First-principles data

We ran LAK on r2SCAN geometries on cubic SrTiO$_3$ (Pm-3m) containing 1.0×10²¹ cm⁻³ substitutional Ce on Sr sites (6.25% site fraction) (periodic dopants in charge state q = 0, undoped lattice parameters from r2SCAN, w/o SOC) (remark: not checked against measurements; forms that distort the whole host were lower) and found that its atom-projected weight of Ce at the conduction band edge E$_C$ is 0.3 % and its energy of the minority-spin conduction band edge relative to the majority-spin edge is -0.001 eV.